Simulation summary

clean ruthenium (0001) surface, reaction MoCl5 → MoCl5* (between the inhibitors) at a full inhibitor layer of butanethiol (bound by BuSH → C4H9S* + ½ H2; 5.7 per nm²), less one molecule per cell,, cell footprint 1.57 nm²
functional: optB88-vdW//r2SCAN+rVV10
remark: not checked against measurements; the inhibitors move aside, over an unknown barrier
reaction energy (from the separated reactants to the adsorbed products): -2.98 eV

H interstitial close to the Si(001)/Si3N4 interface, 1.6 Å deep in the Si from interface 2, bonds to 2 Si at charge +1 vs. 1 Si at charge -1
functional: r²SCAN
remark: one site in one model; the same calculation in HSE06 missed its lab check
effective correlation energy U (charge 0): -0.18 eV

TiN(100) (clean surface), reaction [C6H6N]* + MoOF4 → F* + [C6H6N]MoOF3* at a full inhibitor layer of aniline (bound by aniline → C6H6N* + ½ H2; 4.5 per nm²), cell footprint 1.78 nm²
functional: rev-vdW-DF2//r2SCAN+rVV10
remark: not checked against measurements; in the adsorbed product the ligand only bridges to the surface; other bonds change too
reaction energy (from the separated reactants to the adsorbed products): -1.41 eV

reaction Mo(N(CH3)2)3N* + H* → Mo(N(CH3)2)2N* + HN(CH3)2* on Mo/N-terminated β-Mo2N(001)
functional: optB88-vdW//rev-vdW-DF2
remark: the same calculation in rev-vdW-DF2 missed its lab check
activation barrier from the separately adsorbed reactants: 1.48 eV

amorphous In-Ga-Zn-O (In:Ga:Zn = 2:1:1), Zn atom (bonded to 3 O; 3.80 Å from the defect) at an O vacancy holding one H (charge +1; as H on metal; the missing O was bonded to 1 In, 1 Ga and 1 Zn; nearest metals Ga at 1.8 Å, In at 2.3 Å, Zn at 2.6 Å, Ga at 3.3 Å and Zn at 3.5 Å)
functional: r²SCAN
remark: not checked against measurements; a learned potential made the glass; without the cell's charged background, about 0.2 eV higher per unit of positive charge; with the core hole its sign may differ
initial-state Zn 1s binding-energy shift (relative to its element's mean in the defect-free film): 0.54 eV
initial-state Zn 1s binding-energy shift (relative to the same atom without the defect): 0.08 eV

clean tungsten (110) surface, full inhibitor layer of (3-aminopropyl)triethoxysilane (bound by APTES → SiC7H18NO2* + C2H5O*), supercell area 1.48 nm², surface density 1.3 molecules per nm²
functional: r2SCAN+rVV10
work function: 2.45 eV

β-Si3N4(0001) bearing 6.0 NH2 groups and 6.0 NH groups per nm², reaction N-GaMe2* + NH3 → N-GaMe(NH2)* + CH4 (co-reactant's ligand exchange; following N-H* + GaMe3 → N-GaMe2* + CH4; the grafted Ga is bonded to one N and one NH2 of the surface), cell cross-section 1.50 nm² parallel to the surface
functional: HSE06-D3(BJ)//r2SCAN+rVV10
remark: not checked against measurements
adsorption energy before reaction (negative if bound): -0.45 eV
reaction energy (from the separated reactants to the separated products): -0.56 eV
reaction energy (from the separated reactants to the separated products, at the best site found): -0.85 eV
reaction energy (from the separated reactants to the adsorbed products, before desorption): -0.74 eV
desorption energy of the gaseous product: 0.18 eV

α-alumina, Al_i, charge 0, spin 1/2, about C3 symmetry, nucleus: O with 3 Al at 1.75 to 1.80 Å, 2.94 Å from the atom with the most spin, mean of 3 alike
functional: r2SCAN on HSE06 geometries
remark: the state is in doubt; the sign means little, as η is near 1
quadrupole coupling eQVzz/h of ¹⁷O: -3.30 MHz

Al(001)/P4mm-KNbO3(001)/Al(001) junction in short circuit, 17 cation planes thick, ending in KO, fcc Al strained to fit the film, abrupt single-domain model, planes counted from the interface that the polarization points away from
functional: r2SCAN+rVV10
remark: not checked against measurements; an electrode reconstructed
out-of-plane polar cation-anion offset in cation plane 7: 0.06 Å
out-of-plane polar cation-anion offset in cation plane 8: 0.10 Å
out-of-plane polar cation-anion offset in cation plane 9: 0.06 Å
out-of-plane polar cation-anion offset in cation plane 10: 0.08 Å
out-of-plane polar cation-anion offset in cation plane 11: 0.04 Å
out-of-plane polar cation-anion offset in cation plane 12: 0.03 Å

o-hafnium oxide in Pca2_1, #29, H_i, overall spin moment 0 μB when the defect charge is +1, 1 μB when it is 0
functional: HISS
remark: one charge is never the lowest (negative U); from an extrapolated curve; such values missed their lab check
relaxation energy (charge 0, from the geometry of charge +1): 1.43 eV
Huang Rhys factor (charge 0, from the geometry of charge +1): 32

gas-phase dissociative electron attachment e⁻ + GeMe3(SiMe3) → GeMe3⁻ + SiMe3
functional: PBE0-D3(BJ)//ωB97X-D3(BJ)
remark: not checked against measurements
thermochemical threshold energy at 0 K: 2.06 eV

SnO2 (P42/mnm) with a substitutional molybdenum concentration of 1.1×10²¹ cm⁻³ (4.17% of the tin positions), neutral dopants in a periodic supercell, undoped r2SCAN lattice parameters, without SOC
functional: r²SCAN
remark: the same calculation in HSE06 missed its lab check; dopant states pin the Fermi level, so the carrier count is an estimate
Fermi level above the valence band edge: 2.205 eV
rise of the absorption edge: 0.456 eV

dissociation of adsorbed MoO(OH)Cl2 into adsorbed MoO2Cl2 and H on Mo(110)
functional: harmonic transition-state theory on rev-vdW-DF2
remark: this method missed its lab check on barriers
log10 of the forward rate constant in s⁻¹ (200 °C): 9.3
log10 of the forward rate constant in s⁻¹ (300 °C): 10.0
log10 of the forward rate constant in s⁻¹ (400 °C): 10.5
log10 of the backward rate constant in s⁻¹ (300 °C, per site at unit coverages): 0.1

H-precovered 4H-SiC(0001) surface with bilayer steps, bare only where the reaction needs open sites, reaction F* + H* → HF(g) (recombinative desorption) at two neighbouring atoms of a step's edge (C-F and C-H), cell cross-section 2.62 nm² parallel to the surface
functional: RPBE//r2SCAN+rVV10
remark: not checked against measurements; other bonds change too; the surface rearranged as it relaxed
reaction energy (to the separated products): 2.24 eV

aqueous cleavage of the Si-C bond of Si(OH)3-CH2Cl (a cluster model of a low-k film, as made or after a plasma) by HF2⁻, 3 additional explicit water molecules, 1 M etchant, associative mechanism
functional: r2SCAN-D4/SMD//B3LYP-D4
remark: this method missed its lab check; the change with temperature is unreliable
log10 of the Eyring rate per bond in s⁻¹ (80 °C, 1 mol/L of etchant): -5.7

quartz (silica) in P3_221, #154, P_Si-P_Si pair, charge +1, spin 1/2, about C1 symmetry, nucleus: O with 1 P at 1.57 Å and 1 Si at 1.65 Å, 1.57 Å from the atom with the most spin
functional: PBEsol on HSE06 geometries
remark: this charge is never the stable one
isotropic ¹⁷O hyperfine coupling a: -32.8 MHz
axial ¹⁷O hyperfine coupling b (A∥ = a + 2b): -7.31 MHz
quadrupole coupling eQVzz/h of ¹⁷O: -7.25 MHz
net spin on the atom (in its Voronoi cell): 0.044 electrons